DFT results

[DFT-r2SCAN] Ba3SmRhO6 (space group R-3c, rhombohedral): hole effective mass mh* in the (001) plane = 7.0 m_0, effective hole mass along the crystallographic c axis = 5.7 m_0
[r²SCAN+U shifted to the HSE06 gap] Mg4FeO5 (space group P-1, triclinic): direct optical absorption onset E_onset at 1 μm⁻¹ = 4.43 eV, computed optical absorption onset relative to Eg = 1.56 eV, direct optical absorption onset E_onset at 10 μm⁻¹ = 5.85 eV, direct absorption coefficient at 589 nm = 0.00 per μm, ideal solar cell efficiency for a 0.5 μm thick absorber with direct absorption only = 1.4 %
[DFT-r2SCAN] HfRhPtAl (space group I-4m2): Drude plasma frequency = 2.64 eV, square root of the mean-square Fermi velocity = 5.02 ×10⁵ m/s, ρλ = 38.1 ×10⁻¹⁶ Ω m², ħω_p,min = 2.03 eV, maximum plasma frequency = 3.57 eV, resistivity × MFP along the best axis = 22.9 ×10⁻¹⁶ Ω m²
[DFT-r2SCAN] TlCaO2Br (space group P21/m): number of 6s electrons per thallium atom in filled states = 0.9, Tl 6s-band center vs. VBM (occupied states) = -5.07 eV, number of 6p electrons per thallium atom in filled states = 0.7, Tl 6p-band center vs. VBM (occupied states) = -2.49 eV, number of 4p electrons per bromine atom in filled states = 5.6, Br 4p-band center vs. VBM (occupied states) = -1.63 eV
[DFT-r2SCAN] Ni2MnGe (space group Cmcm, orthorhombic): formation energy = -0.27 eV/atom
[DFT-r2SCAN] Ba2CuMoO6 (space group C2/m, monoclinic): energy above the convex hull = 44 meV atom⁻¹, cohesive energy of the solid = 5.43 eV/atom, theoretical density = 6.39 g/cm^3
[DFT-r2SCAN] CrMnFeAl (space group R3m): nearest-neighbour Cr–Fe distance = 2.32 Å, nearest-neighbour Cr–Mn distance = 2.52 Å, nearest-neighbour Fe–Al distance = 2.53 Å
[DFT-r2SCAN] CaRu4Si2 (space group Cmmm, orthorhombic): product of resistivity and electron mean free path along the least favourable axis = 95.3 ×10⁻¹⁶ Ω m²